monoclinic Rb<sub>2</sub>ZrCl<sub>2</sub>F<sub>4</sub> in C2/m, No. 12 was studied in r²SCAN, where its hole mass (along b) equals 3.1 m_e.

Within r²SCAN, tetragonal PrNd<sub>4</sub>N<sub>5</sub> in I4, No. 79 is found to have a hole mass (in the ab plane) of 0.59 m_e and a hole mass (along c) of 0.46 m_e.

monoclinic C<sub>5</sub>H<sub>10</sub>Ag<sub>2</sub>N<sub>4</sub>S<sub>2</sub> in P2/c, No. 13 was studied in r²SCAN+rVV10, where its hole mass (at 25° from the normal to the bc plane) equals 1.5 m_e, its hole mass (along b) equals 8.9 m_e and its hole mass (at 3° from [10−1]) equals 11 m_e.

triclinic Sc(OH)I<sub>2</sub>·5H<sub>2</sub>O in P-1, No. 2 was studied in r²SCAN+rVV10, where its hole mass (at 9° from [1−1−1]) equals 7.1 m_e and its hole mass (at 17° from a) equals 18 m_e.

orthorhombic MnIn<sub>2</sub>TeO<sub>8</sub> in Cmmm, No. 65 was studied in r²SCAN+U, where its hole mass (along a) equals 1.9 m_e, its hole mass (along c) equals 3.9 m_e and its hole mass (along b) equals 5.4 m_e.

Within r²SCAN, triclinic CsBiCuF<sub>6</sub> in P1, No. 1 is found to have a hole mass (at 15° from the normal to the ac plane) of 32 m_e.

Within r²SCAN+rVV10, trigonal MgSe<sub>2</sub>O<sub>6</sub>F<sub>2</sub> in P-3, No. 147 is found to have a hole mass (in the ab plane) of 6.1 m_e and a hole mass (along c) of 41 m_e.

Within r²SCAN, Rb2LiPO4 in Cmc21 is found to have a hole mass (along a) of 2.4 m_e and a hole mass (along c) of 10 m_e.

Within r²SCAN, K3ReClF6 in P4/mbm is found to have a hole mass (along c) of 17 m_e.

Within r²SCAN, RaCuCmO2(BO3) in P4bm is found to have a hole mass (in the ab plane) of 0.45 m_e.

orthorhombic Ag<sub>3</sub>Br<sub>2</sub>F in Cmc2<sub>1</sub>, No. 36 was studied in r²SCAN, where its hole mass (along b) equals 0.83 m_e, its hole mass (along a) equals 1.0 m_e and its hole mass (along c) equals 1.2 m_e.

Within r²SCAN+rVV10, Rb3LiCu2Cl8 in C2/m is found to have a hole mass (along b) of 0.66 m_e.

Within r²SCAN+rVV10, triclinic C<sub>24</sub>H<sub>38</sub>Si<sub>2</sub> in P-1, No. 2 is found to have a hole mass (at 10° from [011]) of 25 m_e.

Within r²SCAN, Mg3HfTi2N6 in C2/m is found to have a hole mass (along b) of 0.41 m_e, a hole mass (along a) of 0.42 m_e and a hole mass (normal to the ab plane) of 2.1 m_e.

Within r²SCAN, tetragonal Ba<sub>4</sub>SrAu<sub>2</sub>O<sub>8</sub> in I4/mmm, No. 139 is found to have a hole mass (in the ab plane) of 2.5 m_e and a hole mass (along c) of 1.6 m_e.

Within r²SCAN+rVV10, rhombohedral ordered Ba<sub>0.5</sub>Sr<sub>0.5</sub>Br<sub>2</sub> in R-3m, No. 166 is found to have a hole mass (in the ab plane) of 0.99 m_e and a hole mass (along c) of 1.0 m_e.

trigonal LiTlInF<sub>6</sub> in P312, No. 149 was studied in r²SCAN, where its hole mass (in the ab plane) equals 1.6 m_e and its hole mass (along c) equals 1.8 m_e.

SrLaO2At in P21/m was studied in r²SCAN+rVV10, where its hole mass (along b) equals 0.71 m_e, its hole mass (at 5° from c) equals 4.7 m_e and its hole mass (at 5° from the normal to the bc plane) equals 15 m_e.

Within r²SCAN, rhombohedral TlInO<sub>2</sub> in R-3m, No. 166 is found to have a hole mass (in the ab plane) of 0.88 m_e and a hole mass (along c) of 0.49 m_e.

Within r²SCAN+rVV10, orthorhombic RbCeNiSe<sub>3</sub> in Cmcm, No. 63 is found to have a hole mass (along a) of 4.7 m_e, a hole mass (along c) of 11 m_e and a hole mass (along b) of 29 m_e.

Within r²SCAN, RbCu(SeO4)2 in C2/m is found to have a hole mass (along b) of 1.1 m_e and a hole mass (at 7° from the normal to the bc plane) of 42 m_e.

Rb2PbI2Br2 in I4/mmm was studied in r²SCAN+rVV10, where its hole mass (in the ab plane) equals 0.23 m_e.

trigonal LiPdRhF<sub>6</sub> in P-31c, No. 163 was studied in r²SCAN, where its hole mass (in the ab plane) equals 14 m_e and its hole mass (along c) equals 6.6 m_e.

Within r²SCAN+rVV10, triclinic C<sub>14</sub>H<sub>15</sub>N<sub>3</sub>O<sub>4</sub> in P-1, No. 2 is found to have a hole mass (at 2° from b) of 0.73 m_e and a hole mass (at 10° from c) of 25 m_e.